r2SCAN gives Sc₄In₃Ga (space group P4/mmm, #123) (remark: the magnetic order is undecided) a net spin moment of 0.00 μ_B/atom.
the study of a defect (r2SCAN, against HSE06's band edges) predicts that the point defect Cu_Zn in B3 zinc oxide has a mid-gap defect formation energy in the most favourable chemical-potential limit of 0.83 eV.
r2SCAN gives the MnPt₄Cu₃ (0001) surface (space group R3̄m, #166) an adsorption energy E_ads of F at the r2SCAN level of -0.91 eV.
r2SCAN gives holmium scandate (space group Pnma, #62) a modulus of elasticity in shear of 90 GPa and a modulus of elasticity of 232 GPa.
r2SCAN predicts that the (310) surface of Ti3GaC (space group Pm-3m) has a surface energy σ of 2.36 J m⁻².
r2SCAN+rVV10 predicts that K₃TaTe₂Se₂ (space group Fmm2, #42) has a net spin moment of 0.00 μ_B/atom.
r2SCAN+rVV10 gives the (23-1) surface of Na7Al2Sb5 (space group P21/m) a surface energy σ of 0.51 J m⁻².
PBEsol gives the (110) surface of PrNiSi2 (space group Cmcm) (no spin) a surface energy σ of 1.56 J m⁻².
r2SCAN gives the Y₂Ge₅ (103) surface (space group Pmmn, #59) a surface energy σ of 0.92 J m⁻².
r2SCAN+rVV10 predicts that FeGa₂F₉ (space group P3̄c1, #165) has a bulk modulus K of 45 GPa.
r2SCAN gives TaW₅ (space group Cmmm, #65) a modulus of elasticity in shear of 142 GPa and a modulus of elasticity of 368 GPa.
r2SCAN+rVV10 predicts that Ag₃₂Sn₇RuSe₃₂ (space group Cm, #8) has an atomic volume of 24.1 A^3/atom.
HSE06 predicts that CaNb₂O₄ (space group Pbcm, #57) has a computed Eg of 2.08 eV.
r2SCAN+rVV10 gives the Sc₅W₂C₇ (301̄) surface (space group C2/m, #12) a surface energy σ of 1.66 J m⁻².
HSE06 predicts that CsLaMo₂O₈ (space group C2/c, #15) has an enthalpy of formation of -2.42 eV/atom.
derived from HSE06, and from the study of a defect (r2SCAN, against HSE06's band edges) gives B on C's site in C (space group Fd-3m) an energy separation between the dopant's acceptor level and the closer band edge of 0.28 eV.